Computed values

- bare Ru(0001), surface Ru atom (bonded to 9 Ru, and to N of the adsorbate; 0.1 Å above the adsorbate-free surface's top heavy atom) beside intact adsorbed SiMe3(NMe2), coverage 0.99 per nm²: PBEsol ΔSCF on r2SCAN+rVV10 geometries (remark: its lab check passed, but had no case like this) Ru 3d5/2 core-level binding energy relative to E_F (calibrated against one experimental peak) 279.79 eV, Ru 3d5/2 core-level shift with respect to the substrate line -0.20 eV